{"formula": "Co substituting for Si at the coincidence interface of B20 CoSi(001) with Ti-terminated TiN(111)", "case": "6:15 surface-cell coincidence at 0° rotation, TiN strained by 1.5% and -2.4%, one antisite atom per 1.15 nm²", "xc": "GGA-PBEsol", "remark": "not checked against measurements; an idealized interface, with no sites tried inside the TiN; the interface was relaxed in a higher electronic state", "segregation energy at the most stable site, relative to a substitutional site in bulk CoSi (negative = favorable segregation) [eV]": -0.91}
{"formula": "Co substituting Si at the coincidence heterointerface of B20-structure CoSi(001) with O-terminated α-quartz SiO2(0001)", "case": "antisite occupying an Si site 1.7 Å from the interface plane, one per 1.54 nm², surface cells matched 8:7, rotated by 0°, SiO2 strained 2.9% and 1.8%", "xc": "r²SCAN", "remark": "not checked against measurements; an idealized interface, with no sites tried inside the SiO2; the partner has distorted; the host has moments that may be an artifact; the interface was relaxed in a higher electronic state", "E_seg relative to a substitutional site in bulk CoSi (negative if bound) [eV]": -0.93}
{"formula": "Si substituting for Co at the coincidence interface of B20 CoSi(001) with Ta-terminated WC-type TaN(0001)", "case": "8:21 surface-cell coincidence at 0° rotation, TaN strained by -0.5% and -1.5%, one antisite atom per 1.54 nm²", "xc": "r²SCAN", "remark": "not checked against measurements; an idealized interface, with no sites tried inside the TaN; the host has moments that may be an artifact; the interface was relaxed in a higher electronic state", "segregation energy at the most stable site, relative to a substitutional site in bulk CoSi (negative = favorable segregation) [eV]": -1.99}